DFT results

We ran BEEF-vdW on rev-vdW-DF2 geometries on an ordered monolayer of the phosphonic acid C12H11O3P (R-PO(OH)2 → RPO3H* + ½ H2, R = biphenyl-4-yl) on bare Ir(111) (5.24 molecules per nm², 2 per cell) (remark: not checked against measurements) and found that its substrate work function before coating is 5.71 eV.
When an ordered monolayer of the phosphonic acid C4H11O3P (R-PO(OH)2 → RPO3H* + ½ H2, R = butyl) on bare (0001) surface of θ-TaN ending in an Ta layer (molecular coverage 3.36 nm⁻², 1 per periodic cell) is calculated with BEEF-vdW on rev-vdW-DF2 geometries (remark: not checked against measurements), the substrate work function before coating is 5.25 eV.